DFT results

Calculations on Ag5 Li1 O8 Sb2 (space group P-4) with r2SCAN (remark: doubtful: the cell and its end members may not have kept one structure) yield an Ag3SbO4–Li3SbO4 mixing energy (P-43n endmembers as reference) of 1.686 meV/atom.